Simulation summary

Compound & Case & Method & Remark & Result \\
\hline
Si$_{0.5}$Ge$_{0.5}$(100)-p(2×2) (clean, asymmetric-dimer model) & O atom (in ClMoO2; bonded to Mo) of reacted MoO2Cl2 (split into ClMoO2 (on Ge and Si) and Cl (on Si)), areal coverage of 0.82 per square nanometer & r2SCAN ΔSCF on r2SCAN+rVV10 geometries & not checked against measurements; one random arrangement of the alloy; other products may be lower & initial-state O 1s chemical shift referenced to Mo-bonded O in the free MoO$_2$Cl$_2$ molecule 0.17 eV \\
gas-phase dissociation MoMeF⁺ → MoMe + F⁺ & - & ωB97M-V//ωB97X-D3(BJ) & not checked against measurements & E$_{diss}$ at 0 K 14.73 eV \\
amorphous InGaZnO4 & O atom (bonded to 2 In and 1 Ga; 2.86 Å from the defect) at an O vacancy (charge +2; the missing O was bonded to 3 In; nearest metals In at 2.1 Å, In at 2.2 Å, In at 2.2 Å, Zn at 3.0 Å and In at 3.2 Å) & HSE06 on r2SCAN geometries & such values missed their lab check; a learned potential made the glass & electric quadrupole coupling constant C_Q of the O-17 nucleus 5.28 MHz \\
HfO$_2$(001) (monoclinic, aminated, 3.8 bridging NH$_2$ + 3.8 bridging OH per nm²) & surface Hf atom (bonded to 5 O and N, and to Br of the adsorbate; 1.2 Å below the adsorbate-free surface's top heavy atom) beside reacted HBr (split into Br (on Hf) and H (on O)), areal coverage of 0.95 per square nanometer & r2SCAN on r2SCAN+rVV10 geometries & the surface is metastable, as it has a lower form; other products may be lower & Q$_{Bader}$ of Hf (ground state) 2.58 e; Q$_{Bader}$ of Hf (final state, incl. core-hole charge) 2.69 e \\
the gas-phase reaction Ru(C2H5)Cp(CO)2 + cyclo[OSiH2OSiH2] → Ru(OSiH2OSiH2CH2CH3)Cp(CO)2 & second reactant: a molecular model of a siloxane ring of two Si; surface modeled: silica & transition-state theory with Eckart tunneling on ωB97M-V//ωB97X-D3(BJ) & not checked against measurements; part of the path wasn't followed, so the barrier may be higher & log10(k$_∞$/k$_{coll}$) at 100 °C -30.4; log10(k$_∞$/k$_{coll}$) at 200 °C -25.2; log10(k$_∞$/k$_{coll}$) at 300 °C -21.8; log10(k$_∞$/k$_{coll}$) at 400 °C -19.4 \\
amorphous InZnO_x (In/Zn = 1/1) & O atom (bonded to 2 In and 1 Zn; 3.21 Å from the defect) at an O vacancy (charge 0; the missing O was bonded to 1 In and 3 Zn; nearest metals Zn at 1.4 Å, Zn at 1.8 Å, Zn at 1.9 Å, In at 2.3 Å and Zn at 3.0 Å) & r2SCAN meta-GGA & such values missed their lab check; a learned potential made the glass & electric quadrupole coupling constant C_Q of the O-17 nucleus 4.68 MHz; EFG tensor asymmetry 0.44 \\
non-crystalline Si$_3$N$_4$ with 4.3 surface NH$_2$ and 4.3 surface NH per square nanometer & reaction N-H* + MoCl5 → N-MoCl4* + HCl at a full inhibitor layer of dichlorodimethylsilane (bound by SiMe2Cl2 + H* → SiC2H6Cl* + HCl; 2.6 per nm²), 1.16 nm² slab cell, gas phase at 10 Pa & transition-state theory on HSE06-D3(BJ)//r2SCAN+rVV10 & not checked against measurements; from a constrained structure, not a true saddle; its edge-sharing tetrahedra may be unusually reactive; its electronic state is in doubt; one patch of a glass that a learned potential made; the slab has a lower form; with estimated vibrations & Arrhenius activation energy referenced to the adsorbed state at 400 °C 0.44 eV; lg(k/s⁻¹) for the reaction starting from the adsorbed state, 400 °C 7.4 \\
Ga vacancy with added 3 H near the interface of amorphous HfO$_2$ on amorphous InGa$_3$Zn$_2$O$_8$ & in the amorphous InGa$_3$Zn$_2$O$_8$, 3.0 Å away from interface 1 & HISS & one site in one model; the defect moves or rebonds away from this site; includes a wider rearrangement of the stack; an unsure charge correction; not checked against measurements & E$_B$ (positive = exothermic binding) from 3 atomic H, same charge +2 on both sides of the reaction 13.11 eV \\